a-SiO<sub>2</sub> with free OH at 1.4 per nm², reaction Si(CF3COO)3* + CF3COOH(g) → Si(CF3COO)4* + H* (on O) at a top Si atom (originally bonded to 4 O), 1.45 nm² cell / r2SCAN+rVV10 (remark: not checked against measurements; a state is an ion pair, not a neutral adsorbed molecule; a state may be metastable; another Si also takes a fifth neighbour, which the equation doesn't show; crowded by its periodic images; one patch of a glass that a learned potential made; the site is in a strained three-membered ring; the surface is metastable, as it has a lower form) / reaction energy of the ligand's uptake: -0.86 eV
amorphous phase of HfO<sub>2</sub>, one triplet O2 molecule, at one cell's bottleneck, in a ring of 4 Hf and 4 O atoms, centred 1.64 Å from the nearest atom of the undisturbed glass, closest contact O to O 2.11 Å, at the transition state / r2SCAN+rVV10 (remark: a learned potential made the glass; bonds of the glass change; the search can miss sites where the gas takes an electron or reacts; for the intact gas, which may also react with the glass; the gas is partly an ion, which semilocal DFT favours; some of the gas's spin passes to the glass; a lower path may be missing) / ω<sub>harm</sub> of the guest (highest mode, fixed host): 1130 cm-1 / 2nd highest harmonic normal-mode frequency of the gas species with the glass network fixed: 430 cm-1 / harmonic vibrational frequency of the guest's 3rd highest mode with the glass atoms frozen: 330 cm-1 / guest harm. vib. freq. (4th highest, glass fixed): 260 cm-1 / guest harm. vib. freq. (5th highest, glass fixed): 220 cm-1
Al<sub>2</sub>O<sub>3</sub> (amorphous, 7.2 surface OH per nm²), O atom (in a molecule with no bond to the surface; bonded to C; one of 6 alike) of intact adsorbed W(CO)6, coverage 0.90 per nm² / r2SCAN ΔSCF on r2SCAN+rVV10 geometries (remark: its lab check passed, but had no case like this; one small patch, and a learned potential made the glass; the surface is metastable, as it has a lower form; a bond of the surface opens) / binding energy E<sub>b</sub> of the oxygen 1s level with respect to the vacuum level of the surface without adsorbates (calibrated to one measured line): 538.91 eV / ΔBE(O 1s) vs. the substrate peak: 2.88 eV / ΔBE_initial(O 1s) vs. substrate peak: 3.05 eV / ΔBE_final(O 1s) vs. substrate peak: -0.17 eV
diamond cubic Si [Fd-3m], Zn on Si's site next to interstitial Co, charge -1, spin 1, about C3v symmetry, nucleus: Zn with 4 Si at 2.30 to 2.43 Å and 1 Co at 2.40 Å, part of the defect, 2.4 Å from the atom with the most spin / r2SCAN on HSE06 geometries (remark: the isotropic part lacks core polarization) / isotropic hyperfine coupling constant of ⁶⁷Zn: -2.81 MHz / axial hyperfine parameter b(⁶⁷Zn) (where A∥ = a + 2b): -1.78 MHz